- HfZrO4 [Pc], Sr on Hf's site next to Ti on Hf's site, an ordered alloy, in its lowest form at each charge: DD-r2SCAN (remark: the pair may not be bound; not checked against measurements) relaxation volume for q = -3, E<sub>F</sub> at the VBM 15.8 Å^3, charge-state -3 relaxation volume, Fermi level pinned to the conduction band edge 9.3 Å^3
- zinc-blende InP [F-43m], interstitial In, in its lowest form at each charge: DD-r2SCAN relaxation volume for q = +1, E<sub>F</sub> at the VBM 31.5 Å^3, charge-state +1 relaxation volume, Fermi level pinned to the conduction band edge 45.6 Å^3, change in formation energy per unit tensile biaxial strain in the (001) plane for charge state +1 with the Fermi level at the valence band maximum -127 meV/%, strain derivative of the defect formation energy under uniaxial tension along [110], charge state +1, Fermi level at the VBM -63 meV/%